DFT results

Dy<sub>3</sub>GaS<sub>6</sub> (dysprosium gallium sulfide) [#36] by r2SCAN+rVV10 -> G-modulus 35 GPa, Young's modulus (Y) 90 GPa
LiZnSb (lithium zinc antimonide) [#216] by r²SCAN -> volumetric mass density 5.05 g/cc, energy relative to the most stable decomposition products 10 meV/atom, crystal binding energy relative to isolated atoms 2.31 eV per atom [experimental value: LiZnSb (GaGeLi type, P63mc): density = 5.222 g/cm³]